Simulation summary

PBEsol predicts that TmPr3O6 (R-3) has an energy to lift an f electron into the empty bands, in the Hubbard-I limit of 6.1 eV.